1. MnIn15Sb8P8 in C2: r2SCANh site magnetic moment (max.) 4.13 μ_B, μ_0M_s 0.05 T
2. MgP2O6 in C2/c: hybrid DFT (HSE06) V/N 11.4 Å³ per atom
3. Sn₁₆Zn₈Cd₇WSb₃₂ in P4̄: r2SCAN+rVV10 bulk modulus K 48 GPa
4. Sr8Bi5As in I-4: r2SCAN+rVV10 modulus of elasticity in shear 16 GPa, Young's modulus E 41 GPa
5. Bi₂La₃Te in Immm, neutral tellurium-site vacancy (VTe): r2SCAN+rVV10 M_tot(with vacancy) − M_tot(pristine) 0.00 μ_B
6. Nb₅Sr₅O₁₇ in Immm: DFT-PBEsol formation energy from the elements -3.00 eV/atom
7. Cu₆BiSe₆ in Pnma: DFT (r2SCAN) mass density 6.81 g/cm^3, energy above the lowest-energy combination of other phases 28 meV per atom, cohesive energy per atom 3.35 eV/atom, density of states at the Fermi level 0.29 per eV per atom
8. AlGa₃N₄ in Pm, cobalt substituting for aluminum (CoAl): the study of a defect (r2SCAN, against HSE06's band edges) defect formation energy for a midgap Fermi level, minimized over the allowed atomic chemical potentials 2.57 eV
9. GaBaN in Cmcm: hybrid DFT (HSE06) V/N 22.7 Å³ per atom
10. AlMnCl₆ in C2: r2SCAN+rVV10 V/N 22.6 Å³ per atom
11. La2Sn2O7 in P21/m, (001) surface: r2SCAN+rVV10 specific surface energy 0.91 J/m2
12. Zr₄BaS₈ in R3̄m: r2SCAN+rVV10 mass density 3.64 g/cm^3, energy above the lowest-energy combination of other phases 22 meV per atom, cohesive energy per atom 5.84 eV/atom, density of states at the Fermi level 0.37 per eV per atom
13. WZn₃O₆ in R3: DFT (r2SCAN) mass density 7.36 g/cm^3, energy above the lowest-energy combination of other phases 58 meV per atom, cohesive energy per atom 4.82 eV/atom
14. Li3Pb in Fm-3m, (110) surface: r2SCAN+rVV10 specific surface energy 0.74 J/m2
15. CuPtNb₆ in Pm3̄, (111)-oriented surface: DFT (r2SCAN) vacuum work function 3.85 eV
16. Y₃C in Immm, (015)-oriented surface: r2SCAN+D4 vacuum work function 3.26 eV